Simulation summary

| Crystal | Space group | Case | Theory | Remark | Result |
|---|---|---|---|---|---|
| polar o-HfO2 co-doped on the cation sublattice with Al (6.25%) and V (6.25%) | - | at zero stress, one Hf28Al2V2O64 SQS realization, spatially uniform switching, roles of polar and spacer layers exchanged | r²SCAN+rVV10 | - | volume per cation site (at the transition state) 34.16 Å³; computed band gap (at the transition state) 2.29 eV |
| monoclinic zirconium(IV) oxide | P21/c | Mn on the Zr site (MnZr), charge -2, spin 5/2, about C1 symmetry, nucleus: O with 2 Zr at 1.97 to 2.08 Å and 1 Mn at 2.09 Å, 2.09 Å from the atom with the most spin | r²SCAN on HSE06 geometries | in a test radical the isotropic part was over 25% off the all-electron value | isotropic ¹⁷O hyperfine coupling a -9.05 MHz; axial ¹⁷O hyperfine coupling b (A∥ = a + 2b) -1.24 MHz |
| aqueous cleavage of the Si-O bond of the silicon oxynitride cluster model Si(NH2)3-OSiH3 by HF2⁻ with NH4⁺ | - | 3 additional explicit water molecules, 1 M preassociated etchant, associative pathway | LC-ωPBE-D3(BJ)/SMD//B3LYP-D4 | this method missed its lab check; the change with temperature is unreliable; probably overstates the barrier, as another protonated group would leave first | log10 of the Eyring rate per bond in s⁻¹ (80 °C, 1 mol/L of preassociated etchant) -1.8 |
| α-cristobalite SiO2(101) surface with 4.9 single silanol groups per nm² | - | band of the Hf-O stretch of OH bonded to Hf (mixed with the motion of the slab's own bonds; Hf-O stretch of O bonded to Hf and Si; 2 modes per cell) at the reacting site after the step O-Hf(C5H5)2Cl* + H2O → O-Hf(C5H5)2(OH)* + HCl (earlier: HfCp2Cl2 binds at O-H and loses Cl as HCl), supercell cross-section 1.6 nm² | rev-vdW-DF2 | not checked against measurements; the product may have lower forms; less sure, as it couples to atoms that were held | infrared intensity (per cell, field normal to the surface) 5.7 km/mol |
| amorphous 3:1:2 indium-gallium-zinc oxide | - | O atom (bonded to 2 In, 1 Ga and 1 Zn; 3.37 Å from the defect) at interstitial H (charge -1; as a hydroxyl; nearest metals Ga at 2.6 Å, In at 2.7 Å, In at 2.7 Å, Zn at 2.8 Å and Zn at 2.8 Å) | HSE06 on r²SCAN geometries | such values missed their lab check; a learned potential made the glass; metals trap two of the electrons, and in HSE06 such forms are almost never as stable as charge +1; includes a lasting rearrangement of the glass | quadrupole coupling C_Q of ¹⁷O 2.15 MHz |
| the aqueous conversion of [Ce(H3SiO4)(OH)(H2O)6]²⁺ (square antiprismatic, singlet, ligand bound by 1 O, protonated at O ×3) to [Ce(H3SiO4)(OH)(H2O)5]²⁺ (capped trigonal prismatic, singlet, ligand bound by 1 O, protonated at O ×3) | - | balanced by liquid water; ligand, in any protonation state: silicate | PBE0-D3(BJ)/SMD//B3LYP-D4 with no outer waters | not checked against measurements | standard Gibbs energy change at 25 °C -1.1 kJ/mol |
| cobalt monoaluminide (CoAl) | Pm-3m | (111) equi-biaxial tensile straining with free Poisson relaxation perpendicular to the plane | r2SCAN | run without spin, though a magnetic state lies lower at the highest stress | mean in-plane true stress (at 12% biaxial strain) 33.2 GPa; mean in-plane true stress (at 14% biaxial strain) 35.1 GPa; mean in-plane true stress (at 16% biaxial strain) 36.4 GPa; mean in-plane true stress (at 18% biaxial strain) 37.0 GPa; mean in-plane true stress (at 20% biaxial strain) 37.2 GPa; mean in-plane true stress (at 22% biaxial strain) 36.9 GPa |
| amorphous 2:3:1 indium-gallium-zinc oxide | - | O atom (bonded to 2 In and 1 Ga; 3.42 Å from the defect) at interstitial H (charge -1; as a hydroxyl; nearest metals Ga at 2.4 Å, Ga at 2.8 Å, Zn at 2.8 Å, In at 2.9 Å and In at 3.1 Å) | r2SCAN | such values missed their lab check; a learned potential made the glass; it may ionize in a larger cell; metals trap two of the electrons, and in HSE06 such forms are almost never as stable as charge +1; includes a lasting rearrangement of the glass | quadrupole coupling C_Q of ¹⁷O 4.94 MHz; field-gradient asymmetry η 0.77 |
| amorphous In-Ga-Zn oxide (In:Ga:Zn = 2:1:3) | - | Ga atom (bonded to 4 O; 3.76 Å from the defect) at an O vacancy (charge 0; the missing O was bonded to 2 In and 2 Zn; nearest metals In at 1.3 Å, Zn at 2.1 Å, In at 2.4 Å, Zn at 3.1 Å and Zn at 3.1 Å) | HSE06 on r²SCAN geometries | such values missed their lab check; a learned potential made the glass; the sign means little, as η is near 1 | quadrupole coupling C_Q of ⁷¹Ga -10.9 MHz |
| Si0.5Ge0.5(100)-(2×1):Cl surface with one Cl bonded to each dimer atom | - | one impact of a neutral 25 eV Kr atom, incident along the surface normal, on a trajectory passing 0.53 Å from the Cl atom 2.0 Å above the top and 1.22 Å from the Ge atom at the top, substrate at 0 K | RPBE molecular dynamics | not checked against measurements; one trajectory, not a mean | number of the slab's bonds left broken (between the atoms that remain, after relaxing) 6; number of new bonds in the slab (between the atoms that remain, after relaxing) 11 |
| a-HfO2 functionalized with OH at 6.7 groups/nm² | - | C atom (in C4H10AlO; bonded to 3 H and Al) of the adsorbed product of the step O-H* + AlMe2(OiPr) → O-AlMe(OiPr)* + CH4, 0.84 nm⁻² coverage | PBEsol ΔSCF on r²SCAN+rVV10 geometries | not checked against measurements; one small patch, and a learned potential made the glass; the product may have lower forms | core-level C 1s binding-energy shift (relative to C bonded to 3 H and Al in gaseous AlMe2(OiPr)) -1.44 eV |
| V_Ga near the interface of Al2SiO5 with the (0001) face of GaN | - | 6.1 Å into GaN from interface 1, Ga-polarity (0001) face of GaN touching Al2SiO5, 4 bonds to N | r2SCAN | one site in one model; the defect moves or rebonds away from this site; not converged with the cell's size; the same calculation in HSE06 missed its lab check | effective correlation energy U (charge +3) 0.87 eV |
| the reaction Al(CH3CH(CH2)CH3)(EtCp)* → Al(EtCp)* + CH3CH(CH2)CH3* on Al-terminated NiAl(100) | - | - | harmonic transition-state theory on optB88-vdW//rev-vdW-DF2 | the same calculation in rev-vdW-DF2 missed its lab check on barriers; an adsorbate's ring lies on the surface, and has nearly left its metal | log10 of the forward rate constant in s⁻¹ (200 °C) 5.1; log10 of the forward rate constant in s⁻¹ (300 °C) 6.4; log10 of the forward rate constant in s⁻¹ (400 °C) 7.3; log10 of the backward rate constant in s⁻¹ (300 °C, per site at unit coverages) 3.7 |
| bare W(110) | - | surface W atom (bonded to 10 W, and to O of the adsorbate; 0.1 Å above the adsorbate-free surface's top heavy atom; one of 3 alike) beside intact adsorbed CF3COOH, coverage 0.88 per nm² | r²SCAN ΔSCF on r²SCAN+rVV10 geometries | its lab check passed, but had no case like this | core-level W 4f7/2 binding energy (from the Fermi level, calibrated to one measured line) 31.39 eV; core-level W 4f7/2 binding-energy shift (relative to the substrate's own line) 0.00 eV; initial-state part of the W 4f7/2 shift (relative to the substrate's own line) 0.18 eV; final-state (screening) part of the W 4f7/2 shift (relative to the substrate's own line) -0.18 eV |
| aq. reaction producing H2O + SiF(OH)2(OCH2SiH3) from H2O2 + SiF(OH)2(CH2SiH3) | - | 1 molar in pure water, molecules treated as undissociated, explicit solvent omitted | LC-ωPBE-D3(BJ)/SMD//B3LYP-D4 | checked against only a few measurements | Gibbs energy of reaction at 25 °C -296.1 kJ/mol |
| (0001)-oriented wurtzite-type Zn0.67Mg0.33O between Ru(0001) electrodes at zero bias | - | single-domain film 8 cation planes thick, atomically sharp interfaces, less abundant cation ordered in zigzag chains, hexagonal close-packed ruthenium strained to match the film | r²SCAN+rVV10 | this method missed its lab check; a band edge is near the Fermi level in r2SCAN+rVV10, so carriers may spill into the film; includes any change in the interface's bonding | change in the electron barrier on polarization switching (pointing away from the electrode minus toward it) -1.06 eV; effective screening length -0.053 Å |
| gaseous SiI(OMe)2 | - | name: iododimethoxosilicon | binary-encounter-Bethe (BEB) theory on Hartree-Fock orbitals with an ωB97M-V threshold | this method missed its lab check | peak total electron-impact ionization cross section 16.0 Å² |
| Ga on As's site near the interface of HfO2 on GaAs(110) | - | 3.1 Å into the GaAs from interface 1, the upper (110) face of GaAs against HfO2, at a site bonded to 4 Ga, Fermi level at the VBM of GaAs, against α-Ga and grey As | HISS | one site in one model; includes a wider rearrangement of the stack; not converged with the cell's size; a hybrid's energy for a metal is a doubtful reference; not checked against measurements | formation energy (charge +2) 1.71 eV |
| 4H-SiC | P63mc | Al on Si's site next to a vacancy of Si, on the hexagonal site of Si and the quasi-cubic site of Si, net spin 2 μB at charge -1 and 3 μB at charge -2 | HSE06 | the same atoms are lower as another defect; the spin is unsure; may be a broken-symmetry spin state; the pair isn't bound at some charges; such barriers missed their lab check, and real ones can be far lower | classical capture barrier from the configuration-coordinate curves (electron capture at charge -1) 1.61 eV; Marcus capture barrier (electron capture at charge -1) 1.56 eV; Marcus capture barrier (hole capture at charge -2) 2.29 eV |
| Y2O3(111) (bixbyite phase, fluorinated, 3.1 μ-F/nm²) + 0.5 adsorbed HF/nm² | - | 1.94 nm^2 surface supercell | r²SCAN+rVV10 | from a provisional projection | mean ICOHP of the intact back bonds to F, O before the modification (surface Y bonded to 1 F of the added atoms) -3.54 eV; mean ICOHP of the intact back bonds to F, O after the modification (surface Y bonded to 1 F of the added atoms) -3.24 eV |
| aqueous Si–N bond cleavage in Si(OH)3-NHSiH3 (Si3N4 cluster model) by H2O with the assistance of H2SO4 | - | 3 additional explicit water molecules, 1 M preassociated etchant, associative pathway | ωB97M-V/C-PCM//B3LYP-D4 | this method missed its lab check | Gibbs energy of the reactant complex relative to the separated reactants (25 °C) 3.9 kJ/mol |
| near-interfacial oxygen vacancy in the GeO2/Ge(001) system | - | 0.6 Å into the amorphous GeO2 from interface 1, total charge 0, reaction: among the atoms of Ge-Ge + NH3, a step that breaks N-H and forms Ge-H | HISS | one path at one site in one model; a more direct path may be much lower; an end point may not be fully relaxed; not checked against measurements | reverse barrier 0.48 eV |
| Ge(110) with a monolayer of H (one on each outermost Ge atom) | - | etch step (*Ge)(*GeH)2Ge• + CH3Cl(g) → (*Ge)(*GeH)2GeCl + CH3(g) (the dangling bond taking Cl from CH3Cl), supercell cross-section 1.36 nm² | transition-state theory on HSE06-D3(BJ)//r²SCAN+rVV10 | this method missed its lab check on barriers; semilocal DFT tends to lower or remove radicals' barriers | log10 of the rate of crossing the barrier in s⁻¹ (from the gas at 1 Torr, per free site, 25 °C) -1.4; log10 of the rate of crossing the barrier in s⁻¹ (from the gas at 1 Torr, per free site, 250 °C) 0.8; log10 of the rate of crossing the barrier in s⁻¹ (from the gas at 1 Torr, per free site, 600 °C) 2.2; log10 of the rate constant of crossing the barrier in s⁻¹ (from the adsorbed state, 25 °C) 4.1; log10 of the rate constant of crossing the barrier in s⁻¹ (from the adsorbed state, 250 °C) 7.7; log10 of the rate constant of crossing the barrier in s⁻¹ (from the adsorbed state, 600 °C) 9.7 |
| lone vanadium adatom on monolayer WS2 | - | - | PBEsol | the same calculation in r2SCAN+rVV10 missed its lab check on barriers; a closer site of lower spin may have been missed | hopping diffusion barrier in the easiest direction 0.782 eV |